First-principles data

r2SCAN+rVV10 run on a single In adatom on bare TaC(100) finished: distance to the nearest C atom (at the easiest hop's saddle) = 2.67 Å, height above the clean surface's outermost atom (at the easiest hop's saddle) = 2.29 Å, Bader charge (at the easiest hop's saddle) = 0.17 e, magnitude of its Hirshfeld spin moment (at the easiest hop's saddle) = 0.00 μB